{"formula": "intermetallic Pt3Cu4", "sg": "R3m, No. 160", "case": "+2% biaxial strain in the (0001) plane, other dimensions held", "xc": "PET-OMat-S (machine-learned potential)", "strain energy [meV/atom]": 14.06, "average in-plane stress (σ_xx + σ_yy)/2 (tensile > 0) [GPa]": 7.803}
{"formula": "Ge4Sn4S2Te5Se", "sg": "P2/m", "case": "+3% biaxial strain in the (001) plane, other dimensions held", "xc": "GGA-PBEsol", "strain energy [meV/atom]": 16.16, "average in-plane stress (σ_xx + σ_yy)/2 (tensile > 0) [GPa]": 3.252}
{"formula": "intermetallic Ba4Ni", "sg": "Fdd2, No. 43", "case": "+1% biaxial strain in the (001) plane", "xc": "PET-OMat-S (machine-learned potential)", "strain energy [meV/atom]": 1.094, "average in-plane stress (σ_xx + σ_yy)/2 (tensile > 0) [GPa]": 0.208}
{"formula": "Hg3S2Se", "sg": "P6_3mc, No. 186", "case": "+2% biaxial strain in the (0001) plane", "xc": "PET-OMat-S+D3(BJ) (machine-learned potential)", "strain energy [meV/atom]": 5.514, "average in-plane stress (σ_xx + σ_yy)/2 (tensile > 0) [GPa]": 1.603}
{"formula": "Sn2SiGe2", "sg": "R3m, No. 160", "case": "-2.4% biaxial strain in the (0001) plane", "xc": "SevenNet-0 (machine-learned potential)", "strain energy [meV/atom]": 5.083, "average in-plane stress (σ_xx + σ_yy)/2 (tensile > 0) [GPa]": -1.187}
{"formula": "intermetallic Ta6CrMo5", "sg": "Immm, No. 71", "case": "-1.5% biaxial strain in the (010) plane", "xc": "CHGNet 0.3.0 (machine-learned potential)", "strain energy [meV/atom]": 4.064, "average in-plane stress (σ_xx + σ_yy)/2 (tensile > 0) [GPa]": -2.446}
{"formula": "ScTaO4", "sg": "Cmmm", "case": "+2% uniaxial strain along [010]", "xc": "SevenNet-0 (machine-learned potential)", "strain energy [meV/atom]": 3.173, "uniaxial stress (+ tensile, − compressive) [GPa]": 4.011}
{"formula": "iron silicide Fe5Si", "sg": "P-3m1, No. 164", "case": "-0.5% biaxial strain in the (0001) plane", "xc": "r²SCAN+rVV10", "remark": "doubtful", "strain energy [meV/atom]": 0.741, "average in-plane stress (σ_xx + σ_yy)/2 (tensile > 0) [GPa]": -2.097}
{"formula": "Ga3Al3P4N2", "sg": "P3m1, No. 156", "case": "-2.4% biaxial strain in the (11-20) plane", "xc": "PBEsol+D3(BJ)-ATM", "strain energy [meV/atom]": 13.57, "average in-plane stress (σ_xx + σ_yy)/2 (tensile > 0) [GPa]": -5.677}
{"formula": "intermetallic PuTl3", "sg": "Pm-3m, No. 221", "case": "+4.5% biaxial strain in the (111) plane, other dimensions held", "xc": "CHGNet 0.3.0 (machine-learned potential)", "strain energy [meV/atom]": 32.23, "average in-plane stress (σ_xx + σ_yy)/2 (tensile > 0) [GPa]": 3.092}
{"formula": "intermetallic Ti2NbMn3", "sg": "P4/mmm, No. 123", "case": "-0.75% uniaxial strain along [001]", "xc": "PET-OMat-S (machine-learned potential)", "strain energy [meV/atom]": 0.652, "uniaxial stress (+ tensile, − compressive) [GPa]": -1.993}
{"formula": "lead tin titanium oxide Pb2SnTiO6", "sg": "Fm-3m, No. 225", "case": "+0.75% biaxial strain in the (001) plane", "xc": "SevenNet-l3i5 (machine-learned potential)", "strain energy [meV/atom]": 1.257, "average in-plane stress (σ_xx + σ_yy)/2 (tensile > 0) [GPa]": 1.994}